First-principles data

Crystal & Symmetry & Case & Functional & Remark & Result \\
\hline
Na2CdGeSe4 & I-4 & neutral Na-on-Cd antisite, 32-atom cell & r²SCAN & - & total magnetization of the cell 0.998 μ_B; largest atomic spin magnetic moment 0.064 μ_B \\
NaLiBe2As2 & P-3m1 & neutral Be interstitial, 54-atom cell & rMS-RPBEl & doubtful: the moment doesn't fit the electron count, so bands are partly filled on this k-mesh & total magnetization of the cell 0.749 μ_B; largest atomic spin magnetic moment 0.157 μ_B \\
TiLa2MgO6 & C2/m, monoclinic & neutral antisite Mg on the La sublattice (Mg_{La}), 30 atoms per supercell & r2SCAN+D3(BJ)-ATM & - & total magnetization of the cell 1 μ_B; largest atomic spin magnetic moment 0.446 μ_B \\
SnPb6Se4Te3 & Cm, monoclinic & neutral antisite Se on the Pb sublattice (Se_{Pb}) (site 4 of 6), 42 atoms per supercell & GGA-PBEsol & doubtful: the moment doesn't fit the electron count, so bands are partly filled on this k-mesh & total magnetization of the cell 0.884 μ_B; largest atomic spin magnetic moment 0.246 μ_B \\
NiTa2O6 & P42/mnm & Mn substituting for Ni, 1 in 4 & r²SCAN & - & total magnetization of the cell 11 μ_B; largest atomic spin magnetic moment 4.276 μ_B \\
CsPO3 & Pnma, orthorhombic & neutral Cs vacancy (V_{Cs}), 40 atoms per supercell & r2SCAN+D3(BJ) & doubtful: the cell isn't fully relaxed & total magnetization of the cell 1 μ_B; largest atomic spin magnetic moment 0.080 μ_B \\
triclinic CaGe2O5 & - & As substitutional on O (As_{O}) (site 1 of 5), 1 of 20 replaced & GAM & - & total magnetization of the cell 1 μ_B; largest atomic spin magnetic moment 0.326 μ_B \\
Mn2SrSb2 & P-3m1, trigonal & Te substitutional on Sb (Te_{Sb}), 1 of 12 replaced & GGA-PBEsol & doubtful & total magnetization of the cell 0.174 μ_B; largest atomic spin magnetic moment 3.827 μ_B \\
Pd2OCl2 & I41/amd & N substituting for O, 12.5% N & r2SCAN+D3(BJ) & doubtful: the moment doesn't fit the electron count, so bands are partly filled on this k-mesh & total magnetization of the cell 0.875 μ_B; largest atomic spin magnetic moment 0.099 μ_B \\
Zn3Cd2MgTe6 & Pmm2, orthorhombic & neutral Zn vacancy (V_{Zn}) (site 3 of 3), 24 atoms per supercell & vdW-DF2 & doubtful & total magnetization of the cell 0.291 μ_B; largest atomic spin magnetic moment 0.057 μ_B \\
CaFeO3 & Pnma & neutral H interstitial, 40-atom cell & HISS & - & total magnetization of the cell 33 μ_B; largest atomic spin magnetic moment 3.901 μ_B \\
RhCoCa3O6 & R-3c, rhombohedral & In substitutional on Rh (In_{Rh}), 1 of 4 replaced & r²SCAN & - & total magnetization of the cell 16 μ_B; largest atomic spin magnetic moment 2.897 μ_B \\
CoGeO3 & C2/c & Al substituting for Ge, 1 in 8 & GGA-PBEsol & doubtful: the cell isn't fully relaxed & total magnetization of the cell 25 μ_B; largest atomic spin magnetic moment 2.621 μ_B \\
Ag3NO3Se & R3c, rhombohedral & Bi substitutional on Se (Bi_{Se}), 1 of 4 replaced & BLYP & doubtful & total magnetization of the cell 0.075 μ_B; largest atomic spin magnetic moment 0.009 μ_B \\
NbVO4 & C2/c, monoclinic & Ni substitutional on vanadium (Ni_{V}), 1 of 4 replaced & r²SCAN & - & total magnetization of the cell 7 μ_B; largest atomic spin magnetic moment 1.647 μ_B \\
Ti2BiNaO6 & R3, rhombohedral & neutral antisite Bi on the Na sublattice (Bi_{Na}), 40 atoms per supercell & LDA & doubtful & total magnetization of the cell 0.000 μ_B \\